Simulation summary

According to r²SCAN ΔSCF on r²SCAN+rVV10 geometries, a surface Cu atom (bonded to 2 O, and to C and Mo of the adsorbate; 0.8 Å below the adsorbate-free surface's top heavy atom) beside intact adsorbed Mo(CO)6 on clean (111) surface of Cu2O (adsorbed at an areal density of 0.81/nm²) (remark: its lab check passed, but had no case like this; another termination may be more stable; the surface is metastable, as it has a lower form; partly dissociated, with a bond stretched by over 18%; includes a rearrangement of the slab; a bond of the surface opens; less sure for a transition metal in a compound) has a Cu 2p3/2 relative binding energy (substrate line set to zero) of 0.14 eV, a Cu 2p3/2 core-level shift excluding final-state screening, relative to the same line of the substrate of -0.13 eV and a final-state relaxation term in BE(Cu 2p3/2) − BE(substrate Cu 2p3/2) of 0.27 eV.